Computed values

Rh3Fe (221) (Pm-3m) by DFT (r2SCAN) => surface energy 2.35 J/m²
Sn16MoGe15Si31As (P1) by DFT (r2SCAN) => formation energy 0.14 eV per atom
K8Hg3CdTe4 (Pm-3m) by G0W0 with spin-orbit coupling => calculated band gap 2.09 eV
Cd16Hg7Mg7Tl2S32 (P-42m) by HSEsol => volume 24.6 Å³ per atom
Ta3Ru4O14 (102) (P42/mnm) by DFT (r2SCAN) => surface energy 1.75 J/m²
Ta41Si23 (P422) by DFT (r2SCAN) => formation energy -0.62 eV per atom
orthorhombic Ba2SiO4 (Pnma) by hybrid DFT (HSE06) => calculated least direct gap 6.42 eV
Co8NiCu6 (P-3m1) by DFT (r2SCAN) (remark: the magnetic order is undecided) => largest atomic moment 1.98 μB, magnetisation 1.08 T, size of the spin polarisation at Fermi level 50 %, lead of parallel spins over the best other order 0.0 meV per magnetic atom